DFT results

We ran DFT-PBEsol on the (10-10) surface of Ti5Co7 (space group P-3m1) (12.4 Å film) and found that its electronic density of states near the Fermi level (within about 0.2 eV) is 1.362 states/eV per atom, its spin polarization near EF is -6.05 % and its maximum local spin moment is 0.724 μ_B. When the (11-20) surface of PrCd2 (space group P6/mmm) (10.2 Å film) is calculated with DFT-PBEsol, the electronic density of states near the Fermi level (within about 0.2 eV) is 2.751 states/eV per atom, the spin polarization near EF is 63.83 % and the maximum local spin moment is 2.450 μ_B. When a neutral rhodium vacancy defect (Vac_{Rh}) (site 2 of 2) in beta-Bi2Rh (24-atom cell) is calculated with DFT-r2SCAN, the mean outward NN displacement Δr around the defect is -0.011 angstrom and the maximum host-atom displacement is 0.217 angstrom. We ran MS0 on AlCo4Nb (space group F-43m, cubic) and found that its electronic density of states near the Fermi level (within about 0.4 eV) is 0.561 states/eV per atom, its spin polarization near EF is 8.59 % and its maximum local spin moment is 1.077 μ_B. We ran DFT-HSE06 on Zn3Mg2Se2Te3 (space group R3m, rhombohedral) and found that its theoretical electronic band gap is 1.61 eV. When Zr2NiIr3 (space group R-3m) is calculated with PET-OMat-S (machine-learned potential), the bulk modulus is 218 GPa. We ran MACE-MPA-0 (machine-learned potential) on CrW2 (space group Cmcm, orthorhombic) and found that its GH is 125.2 GPa, its aggregate Young's modulus Y (VRH) is 333.6 GPa, its ν (Hill average) is 0.332, its longitudinal sound velocity vl (polycrystalline) is 5.610 km/s, its speed of sound (shear waves, polycrystal) is 2.811 km/s and its Debye temperature ΘD from the average sound velocity is 383.5 K. We ran DFT-HSE06 on a neutral Zn-on-Mg antisite (4-fold site) in Mg3ZnSn2O8 (space group Imm2) (28-atom cell, from the pure elements) and found that its E_f is 2.46 eV.